{"compound": "diamond cubic Si", "system": "Zrᵢ center, charge 0, spin 1, about C3v symmetry, nucleus: Si with 4 Si at 2.33 to 2.49 Å and 1 Zr at 2.82 Å, 2.82 Å from the atom with the most spin, mean of 3 alike", "method": "DD-PBE0 on HSE06 geometries", "remark": "the ground state is unsure; not fully relaxed", "net spin within the atom's Voronoi cell [electrons]": 0.068}